Q: What does r2SCAN+rVV10 give for the reaction SiMe3(NHSiMe3) → C6H18NSi2* + H* (by C-H scission; SiMe3(NHSiMe3) = hexamethyldisilazane) on Ru(0001) (clean surface) (1.01 nm² surface unit cell)?
A: The C-H distance at the transition state (a bond that the reaction breaks) is 1.45 Å, the lower bound on the transition state's imaginary frequency is 882 cm-1 and the zero-point correction to the transition-state energy (relative to the separated reactants) is -0.18 eV.

Task: estimate the r2SCAN+rVV10 result for the reaction SiMe2(C2H4CF3)(NMe2) → C7H15F3NSi* + H* (by C-H scission; SiMe2(C2H4CF3)(NMe2) = (dimethylamino)dimethyl(3,3,3-trifluoropropyl)silane) on Mo(110) (clean surface) (1.12 nm² surface unit cell).
Answer: C-H distance at the transition state (a bond that the reaction breaks) 1.48 Å, lower bound on the transition state's imaginary frequency 1072 cm-1 and zero-point correction to the transition-state energy (relative to the separated reactants) -0.18 eV

Q: What does r2SCAN+rVV10 give for the reaction HfCp(OMe)3 → C8H13HfO3* + H* (by C-H scission; HfCp(OMe)3 = (cyclopentadienyl)trimethoxohafnium) on bare Cu(111) (0.88 nm² cell) (remark: crowded by its periodic images)?
A: The C-H distance at the transition state (a bond that the reaction breaks) is 1.66 Å and the lower bound on the transition state's imaginary frequency is 668 cm-1.

Task: estimate the r2SCAN+rVV10 result for the reaction EtOH → C2H5O* + H* (by C-H scission; EtOH = ethanol) on W(110) (clean surface) (1.13 nm² surface unit cell).
Answer: C-H distance at the transition state (a bond that the reaction breaks) 1.49 Å and lower bound on the transition state's imaginary frequency 1076 cm-1

Q: What does r2SCAN+rVV10 give for the reaction CHO2* → H* + CO2 at a full inhibitor layer of HCOOH (bound by HCOOH → CHO2* + ½ H2; 5.6 per nm²) on bare (100) face of TiN (1.78 nm² surface unit cell)?
A: The C-H distance at the transition state (a bond that the reaction breaks) is 2.03 Å, the O-Ti distance at the transition state (a bond that the reaction breaks, shorter of two) is 2.22 Å, the O-Ti distance at the transition state (a bond that the reaction breaks, longer of two) is 4.14 Å, the lower bound on the transition state's imaginary frequency is 318 cm-1 and the zero-point correction to the activation barrier is -0.17 eV.